zinc-blende Si0.5Ge0.5, manganese at an interstitial site (Mn(i)), an ordered alloy, charge +2, spin 5/2, about Td symmetry, nucleus: Si with 4 Ge at 2.40 Å, 6.07 Å from the atom with the most spin, mean of 12 alike | PBEsol on HSE06 geometries | spin-up minus spin-down electron count in the atom's Voronoi cell: 0.011 electrons